Simulation summary

- YSc2GaN4 (Pm): B3LYP calculated maximum bandgap in the neighbourhood of the Fermi energy 3.319 eV, calculated HOMO-LUMO gap 3.319 eV
- Ga6Te3Se2S (Cm), neutral Ga vacancy (site 2 of 6), 36-atom cell: HSE06+D3(BJ) calculated maximum bandgap in the neighbourhood of the Fermi energy 1.010 eV, calculated HOMO-LUMO gap 0.000 eV
- PtLaI, Te atom occupying an I lattice site in a sheet, substitution level 1/8: DFT (LDA) (remark: doubtful: the moment doesn't fit the electron count, so bands are partly filled on this k-mesh) calculated maximum bandgap in the neighbourhood of the Fermi energy 0.845 eV, calculated HOMO-LUMO gap 0.000 eV
- rhombohedral Pb8S3SeTe4 (R-3m), neutral antisite Se on the Pb sublattice (next to 3 S and 3 Te), 32 atoms per supercell: DFT-r2SCAN calculated maximum bandgap in the neighbourhood of the Fermi energy 0.709 eV, calculated HOMO-LUMO gap 0.709 eV